{"formula": "SiH4/Si-terminated TaSi2(10-12) with an F precoverage of 15.7 nm⁻²", "case": "1.53 nm² cell", "xc": "rev-vdW-DF2", "remark": "this method missed its lab check on clean surfaces; the surface itself rearranges; the layer rearranges into a lower form than its reference; an adsorbed state may be short-lived; it may split as it lands; the layer has a lower arrangement that the search missed; the search may have missed a lower arrangement of the layer; may include a further rebuilding of the surface; the clean surface was searched harder than the layer; it binds differently on the clean surface", "change in adsorption energy relative to the clean surface (positive = weaker binding) [eV]": 0.55}
{"formula": "adsorbed Pd atom (Pd_ad) on free-standing monolayer 1T-PtS2", "xc": "DFT-HSE06", "remark": "such sites, shapes and spins missed their lab check", "total magnetic moment (spin only) in charge state +1 [μ_B]": 1, "Pd–S bond length to the nearest neighbor (q = +1) [Å]": 2.38, "vertical distance of Pd above the outermost atomic plane, charge +1 [Å]": 1.70, "Bader partial charge on the Pd atom, cell charge +1 [e]": 0.45, "total magnetic moment (spin only) in charge state 0 [μ_B]": 0.0, "Pd–S bond length to the nearest neighbor (q = 0) [Å]": 2.32}
{"formula": "aqueous cleavage of the Si-O bond of Si(OSi(OH)3)2F-OSi(OH)3 (a cluster model of SiO2) by OH⁻", "case": "3 further explicit waters, etchant at 1 mol/L, associative path", "xc": "PBE0-D3(BJ)/SMD//B3LYP-D4", "remark": "this method missed its lab check; rough, as its top isn't a saddle", "log10 of the Eyring rate constant per bond (s⁻¹) at 25 °C and 1 M etchant": 1.5}
{"formula": "low-cristobalite SiO2(101) (single-silanol coverage: 4.9 nm⁻²)", "case": "band of the torsion of OH bonded to Si (mixed with the bend of OH bonded to Al; one mode per cell) at the reacting site before the step Al-O-H* + Hf(NMe2)4 → Al-O-Hf(NMe2)3* + HNMe2 (earlier: AlMe3 monomer binds at O-H and loses Me as CH4, then H2O replaces the grafted group's Me with OH, releasing CH4 (twice)), 1.6 nm² cell", "xc": "rev-vdW-DF2", "remark": "not checked against measurements", "IR band intensity per simulation cell (electric field along the surface normal) [km/mol]": 2.0}
{"formula": "WCl5* → WCl4* + Cl* on W-precovered, Si-terminated tetragonal WSi2(112) (18.5 W/nm²)", "case": "1.24 nm² cell", "xc": "optB88-vdW//rev-vdW-DF2", "remark": "the same calculation in rev-vdW-DF2 missed its lab check on clean surfaces' barriers; an adsorbed state may be short-lived; it may split as it lands; the layer is metastable; the saddle is mainly another motion than the bond's breaking; further bonds break past the saddle", "E_a from the adsorbed reactant [eV]": 0.09}
{"formula": "1L-ZrS2 on polar 1L-CuGaP2Se6", "case": "√3×√3 on 1×1 cells, rotated by 30°, the polar layer strained to fit, as the polar layer's dipole switches from away from ZrS2 to toward it", "xc": "rev-vdW-DF2", "remark": "not checked against measurements; sensitive to the choice of valence shells", "(E_final − E_initial)/A [meV/Å²]": -0.75}
{"formula": "substitutional Ni on a top-layer Si site of the Mo/Si-terminated tetragonal MoSi2(110) surface", "xc": "r²SCAN+rVV10 on rescaled rev-vdW-DF2 geometries", "remark": "the same calculation in rev-vdW-DF2 missed its lab check on pure metals", "formation energy of substitutional Ni with respect to elemental solid Si and ferromagnetic bulk Ni [eV]": 0.33, "energy of segregation from the corresponding site 4.5 Å deep to this site (negative if favorable) [eV]": -1.64}
{"formula": "Ru at the W Σ3 (111) symmetric tilt GB with [1-10] tilt axis (bcc)", "case": "substituting for W 2.0 Å from the boundary plane, one solute atom per 0.70 nm²", "xc": "DFT-r2SCAN", "remark": "this method missed its lab check", "energy change on moving the solute from a substitutional site in bulk W to the segregation site [eV]": -0.86}